Computed values

Crystal  Functional  d(Al_ads–Zr_surf), shortest [Å]  Shortest Al(adsorbate)–Al(surface) bond length [Å]  d(F_ads–Al_surf), shortest [Å]  Al–C bond length in the adsorbate [Å]  C–H bond length in the adsorbate [Å]  r(C–C) within the adsorbate [Å]
Al(C₂H₅)F adsorbed on the ZrAl₃(110) surface, D0₂₃ structure, Al-terminated  rev-vdW-DF2  2.80  2.84  1.88  1.98  1.10  1.54